gaseous SnMe3(Me-amd), name: (N,N'-dimethylacetamidinato)trimethyltin by ωB97M-V//ωB97X-D3(BJ) => N 2p contribution to the hole orbital after ionisation without geometry relaxation 84 %, H 1s contribution to the hole orbital after ionisation without geometry relaxation 10 %, C 2p contribution to the hole orbital after ionisation without geometry relaxation 4 %, root-mean-square orbital radius r_rms of the electron removed by vertical ionization 1.8 Å
gaseous WF5(NHtBu), name: (tert-butylamido)pentafluorotungsten by ωB97M-V//ωB97X-D3(BJ) => N 2p contribution to the hole orbital after ionisation without geometry relaxation 56 %, C 2p contribution to the hole orbital after ionisation without geometry relaxation 16 %, W 5d contribution to the hole orbital after ionisation without geometry relaxation 12 %, F 2p contribution to the hole orbital after ionisation without geometry relaxation 11 %, root-mean-square orbital radius r_rms of the electron removed by vertical ionization 1.7 Å
gaseous SnCl2(NH2)2, name: diamidodichlorotin by ωB97M-V//ωB97X-D3(BJ) => N 2p contribution to the hole orbital after ionisation without geometry relaxation 85 %, Cl 3p contribution to the hole orbital after ionisation without geometry relaxation 11 %, root-mean-square orbital radius r_rms of the electron removed by vertical ionization 1.7 Å
gaseous BMe(NMe2)2, name: bis(dimethylamino)(methyl)borane by ωB97M-V//ωB97X-D3(BJ) => N 2p contribution to the hole orbital after ionisation without geometry relaxation 76 %, H 1s contribution to the hole orbital after ionisation without geometry relaxation 17 %, C 2p contribution to the hole orbital after ionisation without geometry relaxation 5 %, root-mean-square orbital radius r_rms of the electron removed by vertical ionization 2.0 Å